DFT results

Compound; Symmetry; Method; Remark; Formation energy [eV/atom]; lab value
tetragonal silver gallium selenide (AgGaSe2); P4_2/m, No. 84; OFR2; -; -0.38; AgGaSe2 (I-42d): formation enthalpy = -239.4 kJ/mol (298 K, EMF)
tetragonal FeTi2; I4/mmm, No. 139; SCAN; doubtful: it includes the strain energy of another functional's geometry; -0.20; -